DFT results

At the vdW-DF3-opt1 level, Pb2HgSn2S5 (R-3m) (remark: doubtful: it includes the strain energy of another functional's geometry) shows a formation energy of -0.5 eV/atom.
According to HSE06+D3(BJ), Pd2SiGeS8 (P-1) has a formation energy of -0.5 eV/atom.
According to r2SCAN+SOC, TaWN2 (#36) has a formation energy of -0.7 eV/atom.
At the RPA@r2SCAN level, Pt3Ag (#187) shows a formation energy of 0.0 eV/atom.